## low quartz (silicon dioxide), C replacing Si complexed with Sn replacing Si, q = 0, point group C1
RPBE at r²SCAN's lattice results
remark: the structure may be metastable in r2SCAN
mean C–O distance (defect C to 4 O neighbours): 1.407 angstrom